DFT-r2SCAN predicts that orthorhombic MgPtAu (No. 63) has an interband contribution to ε2 at 3 eV of 11 and an interband contribution to ε2 at 5 eV of 5.6. DFT-r2SCAN gives tetragonal NbPt6In (No. 123) an interband contribution to ε2 at 0.5 eV of 17, an interband contribution to ε2 at 0.75 eV of 34, an interband contribution to ε2 at 1 eV of 38, an interband contribution to ε2 at 1.25 eV of 45, an interband contribution to ε2 at 1.5 eV of 42 and an interband contribution to ε2 at 2 eV of 38. DFT-r2SCAN gives V7Au (I4/mmm) an interband contribution to ε2 at 3 eV of 25 and an interband contribution to ε2 at 5 eV of 6.8. DFT-r2SCAN gives orthorhombic BaMg5Cu2 (No. 71) an interband contribution to ε2 at 3 eV of 6.2 and an interband contribution to ε2 at 5 eV of 1.9. DFT-r2SCAN gives rhombohedral LaPd4CuGa2 (No. 166) an interband contribution to ε2 at 3 eV of 9.7 and an interband contribution to ε2 at 5 eV of 5.7. DFT-r2SCAN predicts that monoclinic Mg4Rh2Bi5 (No. 10) has an interband contribution to ε2 at 3 eV of 11 and an interband contribution to ε2 at 5 eV of 6.4. r2SCAN+rVV10 predicts that orthorhombic Ag3SF6 (No. 36) has an interband contribution to ε2 at 3 eV of 1.3 and an interband contribution to ε2 at 5 eV of 2.1. DFT-r2SCAN gives tetragonal BaMgRuIn2 (No. 123) an interband contribution to ε2 at 3 eV of 12 and an interband contribution to ε2 at 5 eV of 5.8. DFT-r2SCAN predicts that orthorhombic CaCu3Al5 (No. 63) has an interband contribution to ε2 at 3 eV of 16 and an interband contribution to ε2 at 5 eV of 4.6. DFT-r2SCAN gives monoclinic Ni8Al2Sb (No. 12) an interband contribution to ε2 at 3 eV of 8.7 and an interband contribution to ε2 at 5 eV of 9.6. DFT-r2SCAN gives tetragonal Ca2IrPt3Al4 (No. 115) an interband contribution to ε2 at 3 eV of 7.4 and an interband contribution to ε2 at 5 eV of 5.5. DFT-r2SCAN gives Ta2WCr (Fm-3m) an interband contribution to ε2 at 0.5 eV of 37, an interband contribution to ε2 at 0.75 eV of 42, an interband contribution to ε2 at 1 eV of 41, an interband contribution to ε2 at 1.25 eV of 27, an interband contribution to ε2 at 1.5 eV of 22 and an interband contribution to ε2 at 2 eV of 21. DFT-r2SCAN predicts that SrPd8Cu4 (I4/mmm) has an interband contribution to ε2 at 3 eV of 13 and an interband contribution to ε2 at 5 eV of 5.4. DFT-r2SCAN predicts that trigonal Ta6CN2 (No. 162) has an interband contribution to ε2 at 3 eV of 18 and an interband contribution to ε2 at 5 eV of 10. r2SCAN+rVV10 predicts that rhombohedral Ca5Y3Se8 (No. 166) has an interband contribution to ε2 at 3 eV of 0.61 and an interband contribution to ε2 at 5 eV of 5.4. r2SCAN+rVV10 gives rhombohedral Y8GeSi3Te4 (No. 166) an interband contribution to ε2 at 3 eV of 8.8 and an interband contribution to ε2 at 5 eV of 10. DFT-r2SCAN predicts that orthorhombic MgNiIn (No. 70) has an interband contribution to ε2 at 0.5 eV of 94, an interband contribution to ε2 at 0.75 eV of 71, an interband contribution to ε2 at 1 eV of 42, an interband contribution to ε2 at 1.25 eV of 28, an interband contribution to ε2 at 1.5 eV of 21 and an interband contribution to ε2 at 2 eV of 18. DFT-r2SCAN predicts that Tm2Ni3Si5 (Ibam) has an interband contribution to ε2 at 0.5 eV of 61, an interband contribution to ε2 at 0.75 eV of 46, an interband contribution to ε2 at 1 eV of 36, an interband contribution to ε2 at 1.25 eV of 27, an interband contribution to ε2 at 1.5 eV of 21 and an interband contribution to ε2 at 2 eV of 17. DFT-r2SCAN gives cubic CuIr5S8 (No. 216) an interband contribution to ε2 at 0.5 eV of 22, an interband contribution to ε2 at 0.75 eV of 40, an interband contribution to ε2 at 1 eV of 21, an interband contribution to ε2 at 1.25 eV of 12, an interband contribution to ε2 at 1.5 eV of 7.0 and an interband contribution to ε2 at 2 eV of 9.0. DFT-r2SCAN predicts that monoclinic RbBi2F8 (No. 12) has an interband contribution to ε2 at 3 eV of 0.24 and an interband contribution to ε2 at 5 eV of 1.2. DFT-r2SCAN gives orthorhombic Cu5AlSi (No. 63) an interband contribution to ε2 at 0.5 eV of 54, an interband contribution to ε2 at 0.75 eV of 54, an interband contribution to ε2 at 1 eV of 41, an interband contribution to ε2 at 1.25 eV of 35, an interband contribution to ε2 at 1.5 eV of 33 and an interband contribution to ε2 at 2 eV of 19. r2SCAN+rVV10 predicts that SbAsP2 (R3m) has an interband contribution to ε2 at 3 eV of 23 and an interband contribution to ε2 at 5 eV of 9.5. DFT-r2SCAN predicts that monoclinic Cu2Si2As3P (No. 5) has an interband contribution to ε2 at 3 eV of 7.7 and an interband contribution to ε2 at 5 eV of 9.8. DFT-r2SCAN predicts that La3AuZn3 (Imm2) has an interband contribution to ε2 at 3 eV of 6.5 and an interband contribution to ε2 at 5 eV of 6.8. DFT-r2SCAN gives rhombohedral Ni3Cu2Si2 (No. 166) an interband contribution to ε2 at 0.5 eV of 33, an interband contribution to ε2 at 0.75 eV of 34, an interband contribution to ε2 at 1 eV of 30, an interband contribution to ε2 at 1.25 eV of 24, an interband contribution to ε2 at 1.5 eV of 15 and an interband contribution to ε2 at 2 eV of 12. DFT-r2SCAN gives orthorhombic Ti2Pd3 (No. 63) an interband contribution to ε2 at 3 eV of 18 and an interband contribution to ε2 at 5 eV of 9.6. DFT-r2SCAN gives orthorhombic Ca3In2Ga9 (No. 71) an interband contribution to ε2 at 0.5 eV of 94, an interband contribution to ε2 at 0.75 eV of 46, an interband contribution to ε2 at 1 eV of 31, an interband contribution to ε2 at 1.25 eV of 26, an interband contribution to ε2 at 1.5 eV of 24 and an interband contribution to ε2 at 2 eV of 31. DFT-r2SCAN predicts that Sr6MgZn5 (Cmmm) has an interband contribution to ε2 at 3 eV of 4.0 and an interband contribution to ε2 at 5 eV of 3.5. DFT-r2SCAN gives tetragonal Ca2TiPt4Si3 (No. 115) an interband contribution to ε2 at 3 eV of 11 and an interband contribution to ε2 at 5 eV of 8.2. DFT-r2SCAN predicts that tetragonal Ca2Pt4CuSn3 (No. 115) has an interband contribution to ε2 at 3 eV of 7.7 and an interband contribution to ε2 at 5 eV of 6.2. DFT-r2SCAN gives trigonal HfTiSbP (No. 164) an interband contribution to ε2 at 0.5 eV of 58, an interband contribution to ε2 at 0.75 eV of 43, an interband contribution to ε2 at 1 eV of 35, an interband contribution to ε2 at 1.25 eV of 28, an interband contribution to ε2 at 1.5 eV of 21 and an interband contribution to ε2 at 2 eV of 17. DFT-r2SCAN gives orthorhombic RuCuP (No. 31) an interband contribution to ε2 at 0.5 eV of 51, an interband contribution to ε2 at 0.75 eV of 53, an interband contribution to ε2 at 1 eV of 38, an interband contribution to ε2 at 1.25 eV of 22, an interband contribution to ε2 at 1.5 eV of 19 and an interband contribution to ε2 at 2 eV of 19.